r2SCAN+rVV10 predicts that beryllium-doped ZnO, hexagonal BN-like polymorph with planarity enforced, 8.33% cation-site doping (fully relaxed Zn44Be4O48 supercell, one special quasi-random structure) (remark: the same calculation in HSE06 missed its lab check) has a computed electronic band gap (counting any defect levels) of 1.64 eV.
PBEsol predicts that w-Al0.67Sc0.33N:Gd with Gd at 2.08% of cation sites (fully relaxed Al31Sc16GdN48 supercell, one special quasi-random structure) (remark: the same calculation in HSE06 missed its lab check; 4f levels left out) has a computed electronic band gap (counting any defect levels) of 3.23 eV.
HSE06 on r2SCAN+rVV10 geometries predicts that wurtzite-type AlN with calcium substituted on 8.33% and tantalum on 4.17% of the cation sites (stress-free, one Al42Ca4Ta2N48 SQS, homogeneous ferroelectric reversal along the path through the layered-hexagonal nonpolar reference) has a computed electronic band gap (at the transition state) of 2.89 eV.
r2SCAN predicts that polar orthorhombic (Pca21) ZrO2 with Ni on 3.12% of the cation sites and compensating vacancies on 1.56% of the O sites (stress-free, one quasi-random Zr31NiO63 cell) (remark: not checked against measurements) has a computed electronic band gap (counting any defect levels) of 2.66 eV.
LDA gives w-AlN:La with La at 16.7% of cation sites ((0001) thin film under 0% biaxial strain, one quasirandom Al40La8N48 supercell) (remark: the same calculation in HSE06 missed its lab check) a computed electronic band gap (counting any defect levels) of 2.36 eV.
HSE06 on r2SCAN+rVV10 geometries gives Hf0.5Zr0.5O2 in the tetragonal P42/nmc structure with Sr replacing 3.12% of the cations, charge-balanced by vacancies on 1.56% of the O sites (Zr16Hf15SrO63 SQS supercell, one configuration, matched to the polar phase's (001) plane at -2% biaxial strain, own lowest-energy orientation) (remark: not checked against measurements) a computed electronic band gap (counting any defect levels) of 5.68 eV.
HSE06 on r2SCAN+rVV10 geometries predicts that antipolar orthorhombic (Pbca) Hf0.5Zr0.5O2 with Gd on 6.25% of the cation sites and compensating vacancies on 1.56% of the O sites (clamped to the polar phase's (111) plane at -3% biaxial strain, in its own lowest orientation, one quasi-random Hf15Zr15Gd2O63 cell) (remark: not checked against measurements; 4f levels left out) has a computed electronic band gap (counting any defect levels) of 4.83 eV.
DD-PBE0 on r2SCAN+rVV10 geometries predicts that anatase TiO2:Sn (2 Sn_Ti per 8 f.u.) (one quasirandom arrangement, vanishing stress tensor, sp. gr. C2/m) (remark: not checked against measurements) has a computed electronic band gap of 3.84 eV.